Simulation summary

Task: estimate the r2SCAN, against HSE06's band edges result for a hydrogen interstitial defect in monoclinic SrBiO₃.
Answer: ΔE_form(H_i, q = +1) at the VBM -0.50 eV

Q: What does r2SCAN+rVV10, against HSE06's band edges give for a hydrogen interstitial defect in Cd₃Sn₂TeI₄Br₄ in P3̄m1?
A: The ΔE_form(H_i, q = +1) at the VBM is 1.96 eV.

Q: What does r2SCAN, against HSE06's band edges give for a hydrogen interstitial defect in CaPbMg₁₄Te₁₆ in P4̄m2?
A: The ΔE_form(H_i, q = +1) at the VBM is 1.44 eV.

Task: estimate the r2SCAN, against HSE06's band edges result for a hydrogen interstitial defect in Be₄GeSi₂BC₃N in R3m.
Answer: ΔE_form(H_i, q = +1) at the VBM 2.83 eV

Task: estimate the r2SCAN+rVV10, against HSE06's band edges result for a hydrogen interstitial defect in In₆Al₆SbAs₁₁ in P222₁.
Answer: ΔE_form(H_i, q = +1) at the VBM 1.27 eV

Task: estimate the r2SCAN, against HSE06's band edges result for interstitial H in BaNb2O4 in P212121.
Answer: ΔE_form(H_i, q = +1) at the VBM 1.66 eV

Q: What does the study of a defect (r2SCAN+rVV10, against HSE06's band edges) give for a hydrogen interstitial defect in Dy₂Se₂S in Immm?
A: The ΔE_form(H_i, q = +1) at the VBM is 0.06 eV and the defect formation energy for a midgap Fermi level, minimized over the allowed atomic chemical potentials is 0.93 eV.

Q: What does r2SCAN, against HSE06's band edges give for a hydrogen interstitial defect in Cu₂HgIn₂S₅ in Cm?
A: The ΔE_form(H_i, q = +1) at the VBM is 0.70 eV.

Task: estimate the r2SCAN, against HSE06's band edges result for interstitial H in CaSnO3 in Pnma.
Answer: ΔE_form(H_i, q = +1) at the VBM -1.96 eV

Task: estimate the r2SCAN, against HSE06's band edges result for a hydrogen interstitial defect in BaNb₈O₁₄ in Pbam.
Answer: ΔE_form(H_i, q = +1) at the VBM -0.69 eV

Q: What does r2SCAN, against HSE06's band edges give for interstitial H in Ti6Ga2O in Fm-3m?
A: The ΔE_form(H_i, q = +1) at the VBM is -0.42 eV.

Task: estimate the the study of a defect (r2SCAN+rVV10, against HSE06's band edges) result for interstitial H in K3AgSn3Se8 in P4/nbm.
Answer: ΔE_form(H_i, q = +1) at the VBM 0.37 eV